DFT results

clean Ti-terminated TiN(111) surface with an adsorbed Cu_6 cluster, lowest heaped or upright form; PBEsol (remark: the slab's magnetism may be an artefact); minimum Cu–Cu distance within the cluster: 2.35 Å; min. distance to a surface titanium atom: 2.49 Å; net Bader charge of the cluster: -2.75 e; net Hirshfeld spin moment of the cluster: 0.0 Bohr magnetons; E_adh, frozen free-cluster reference (positive = bound): 12.14 eV
a 3-atom Cu cluster on Si(111), with one H on each top Si atom, lowest heaped or upright form; r2SCAN+rVV10; minimum Cu–Cu distance within the cluster: 2.28 Å; min. distance to a surface hydrogen atom: 1.63 Å; net Hirshfeld spin moment of the cluster: 0.0 Bohr magnetons; E_adh, frozen free-cluster reference (positive = bound): 3.05 eV